Simulation summary

r²SCAN gives an O vacancy with added NH near the interface of amorphous HfO2 on amorphous InGaZn4O7 (0.2 Å into the amorphous HfO2 from interface 1) (remark: one site in one model; shallow levels aren't counted; the passivant doesn't stay bonded at the defect; the defect moves or rebonds away from this site; a nearby site is lower; a lower state of another sort isn't counted; includes a wider rearrangement of the stack; its depth differs with its charge) a stable charge with the Fermi level at the VBM of amorphous InGaZn4O7 of 5 e.